Computed values

Calculations on a K2 N4 Ta1 V1(112) slab (No. 61) with r²SCAN (remark: perhaps lowered by a distortion) yield a surface energy of 1.5 J/m². With r2SCAN+rVV10, we obtain for In1 La4 Rb1 Te4 (No. 10) a surface energy of the lowest termination of the easiest face of 0.29 J/m² and a work function of the lowest termination of the easiest face of 2.59 eV. Calculations on the (001) surface of La4Si4O13 (P-1) with r²SCAN yield a surface energy of 0.8 J/m². Calculations on a Hf1 Nb3 O6(3-1-21) slab (No. 148) with r²SCAN yield a surface energy of 1.3 J/m². Calculations on Ge1 O4 Ra2 (No. 64) with r²SCAN yield a net magnetic moment of 0.0 μB per atom. With r²SCAN, we obtain for C26 Zr27 (No. 225) a net magnetic moment of 0.0 μB per atom. With HSE06, we obtain for Br1 Ge1 H1 Si3 (No. 11) a computed least direct gap of 1.86 eV, a computed band gap with spin-orbit coupling of 1.83 eV, a density of 2.60 g/cm³ and an energy above competing phases of 42 meV/atom. With r2SCAN+rVV10, we obtain for an Al1 Be1 Cu1 Hg1 Te4(110) slab (No. 17) a surface energy of 0.5 J/m².